DFT results

Q: What does LDA give for VTaO5 (P2_1/m)?
A: The calculated band gap is 1.49 eV.

Task: estimate the optB88-vdW result for ZrHfPb2O6 (I4mm) (P = 5 GPa).
Answer: calculated band gap 2.42 eV